Calculated properties

[a learned potential (on structures that it relaxed and DFT didn't)] NiMg3O4 (No. 221), ion: O, by: vacancy, directions: 1: migration barrier for O by vacancies along the easiest path, by a learned potential = 2.29 eV
[r2SCAN meta-GGA] InBF4 (No. 62): shear modulus = 5 GPa, Young's modulus = 13 GPa
[r2SCAN meta-GGA] Rb3ReN3 (P21/c): volume = 21.9 Å³/atom
[r2SCAN meta-GGA] CaSn(BO3)2 (R-3): theoretical least direct gap = 5.10 eV